First-principles data

crystal & space group & functional & excess enthalpy over a mechanical mixture of P3221 SiO₂ and P3221 GeO₂ [meV/atom] \\
\hline
Si2GeO6 & C2 & MACE-MPA-0+D3(BJ) (machine-learned potential) & 7.185 \\